We ran HSE06 on a nitrogen dangling bond with two Ga neighbours and one Al neighbour plus an added H atom, near the interface of Si3N4 grown on the polar faces of Al0.25Ga0.75N (1.0 Å from the Si3N4/N-face Al0.25Ga0.75N(000-1) interface (interface 2), on the Al0.25Ga0.75N side) (remark: one site in one model; a nearby site is lower; a lower state of another sort isn't counted; a lower structure may be missing; a form with H as a separate proton is probably lower; not checked against measurements) and found that its detachment energy of hydrogen as a free atom, with the charge state staying at 0 is 4.24 eV.